Calculated properties

TaAsP in C2/m by PET-OMat-S (machine-learned potential) (remark: without LO-TO splitting) → ω_max(Γ) 335 cm⁻¹
clausthalite (PbSe), (1 1 0)-oriented surface, 8.6 Å thick film by GGA-PBEsol → IP 4.66 eV